First-principles data

amorphous InGaZnO4, In atom (with a share of the trapped electrons; neighbours O at 2.15, 2.25, 2.29 and 2.31 Å; nearest metal Zn at 2.88 Å; 2.98 Å from the defect) at interstitial H (charge -1; as a hydroxyl; nearest metals Zn at 2.3 Å, Ga at 2.3 Å, Ga at 2.5 Å, Ga at 2.6 Å and Zn at 2.9 Å)
functional: HSE06 ΔSCF on r²SCAN geometries
remark: not checked against measurements; a learned potential made the glass; it may ionize in a larger cell; metals trap two of the electrons, and in HSE06 such forms are almost never as stable as charge +1; without the cell's charged background, about 0.2 eV higher per unit of positive charge
core-level In 3d binding-energy shift (relative to its element's mean in the defect-free film): -1.05 eV